DFT results

| formula | theory | remark | conduction offset (film less substrate) [eV] |
|---|---|---|---|
| P-62m CaAgAs(10-10) on Pnma GeS(100) | r2SCAN+rVV10 with HSE06 band edges | - | -0.48 |
| PbSe(110) [Fm-3m]/Te(10-10) [P3121] | r2SCAN+rVV10 with HSE06 band edges | this method missed its lab check | 0.21 |
| SiO2(001) [P41212]/PbF2(111) [Fm-3m] | r2SCAN+rVV10 with HSE06 band edges | this method missed its lab check | 1.00 |
| Fm-3m PbTe(100) on Fm-3m MgO(100) | r2SCAN+rVV10 with HSE06 band edges | this method missed its lab check | -4.50 |